| crystal | symmetry | case | theory | result |
|---|---|---|---|---|
| Hg2Zn2Se3Te | Cm | on the lattice of Cd2Zn2Se3Te | DFT-r2SCAN | ⟨dNN⟩ 2.519 Å; average Hg-site bond length (4 nearest neighbors) 2.672 Å |
| InZn | Pmmn | lattice fixed to that of InSn | DFT-PBEsol | ⟨dNN⟩ 2.948 Å; average Zn-site bond length (12 nearest neighbors) 3.353 Å |
| Ba₂CuO₂F₂ | I4/mmm | +5.4% [110]/[001] shear strain | DFT-r2SCAN | ⟨dNN⟩ 2.380 Å; minimum distance from F to its nearest neighbors 2.709 Å; longest F bond length in the first coordination shell 2.948 Å |
| MgCdMn₄Te₆ | P3m1 | lattice fixed to that of MgCdZn₄Te₆ | DFT-r2SCAN | ⟨dNN⟩ 2.692 Å; average Mn-site bond length (4 nearest neighbors) 2.691 Å |
| AgCu | P6₃/mmc | lattice fixed to that of SnCu | DFT-r2SCAN | ⟨dNN⟩ 2.601 Å; average Ag-site bond length (6 nearest neighbors) 2.700 Å |
| BaRh2Cu3 | P6/mmm | on the lattice of BaRh2Zn3 | DFT-r2SCAN | ⟨dNN⟩ 2.689 Å; average Cu-site bond length (8 nearest neighbors) 2.735 Å |
| W₂MoGeC₄ | P3m1 | biaxially strained by +1% in the (112̄0) plane, cell otherwise fixed | DFT-r2SCAN | ⟨dNN⟩ 2.002 Å; minimum distance from C to its nearest neighbors 1.954 Å; longest C bond length in the first coordination shell 2.116 Å |
| CoZnSi | P21/m | on the lattice of CoAlSi | DFT-PBEsol | ⟨dNN⟩ 2.298 Å; average Zn-site bond length (10 nearest neighbors) 2.638 Å |
| RbLiCd₃O₄ | Cm | +1% [010] uniaxial strain, lateral dimensions fixed | DFT-HSE06 | ⟨dNN⟩ 2.188 Å; minimum distance from Li to its nearest neighbors 1.976 Å; longest Li bond length in the first coordination shell 2.120 Å |
| Cd2Hg4STe5 | P3m1 | +1.5% uniaxial strain along [1-100], other dimensions held | DFT-r2SCAN | ⟨dNN⟩ 2.778 Å; minimum distance from S to its nearest neighbors 2.543 Å; longest S bond length in the first coordination shell 2.762 Å |
| PbSn | R3̄m | -3% [11̄00] uniaxial strain, lateral dimensions fixed | DFT-r2SCAN | ⟨dNN⟩ 2.875 Å; minimum distance from Sn to its nearest neighbors 2.825 Å; longest Sn bond length in the first coordination shell 2.906 Å |
| Sr₂CdAu | Amm2 | lattice fixed to that of Sr₂MgAu | DFT-r2SCAN | ⟨dNN⟩ 3.142 Å; average Cd-site bond length (2 nearest neighbors) 2.876 Å |